According to r2SCAN+rVV10, ZnO-SiO₂-GeO₂ glass (30 mol% SiO₂ and 13 mol% GeO₂, balance ZnO) (remark: a learned potential made the glass) has a density of 4.228 g/cm^3, a modulus of elasticity of 81.0 GPa, an average coordination number of the cations of 4.20, a mean bond length ⟨d⟩ of 1.856 Å and a ΔE_form of -2.11 eV atom⁻¹.

At the r2SCAN+rVV10 level, SiO₂-Al₂O₃-CaO glass (25.4 mol% CaO and 15.6 mol% Al₂O₃, balance SiO₂) (remark: a learned potential made the glass) shows a density of 2.727 g/cm^3, a modulus of elasticity of 82.7 GPa, an average coordination number of the cations of 4.50, a mean bond length ⟨d⟩ of 1.892 Å and a ΔE_form of -3.15 eV atom⁻¹.